Simulation summary

At the HISS level, one added water molecule (whole or as two hydroxyls) in amorphous InGaZnO4 of low density (5.53 g/cm³) (at a site beside a void where it rests at charge 0 as two hydroxyls, with O bonded to Ga at 1.87 Å, Zn at 1.94 Å, and O bonded to Zn at 2.02 Å, Zn at 2.02 Å, In at 2.42 Å, Fermi level at the conduction band minimum, against water vapour) (remark: a learned potential made the glass; not checked against measurements, and a related check on crystals missed; without dispersion; one site in one model) shows a formation energy in charge state 0 of -0.97 eV. According to RPBE//rev-vdW-DF2, CH2CC adsorbed on Ru(0001) (remark: the same calculation in rev-vdW-DF2 missed its lab check) has a formation energy relative to CH4(g) and H2(g) of 4.05 eV.